First-principles data

1. cubic Na<sub>4</sub>SrBi<sub>2</sub> in Fd-3m: HSE06+D3 net magnetization 0.00 μB/atom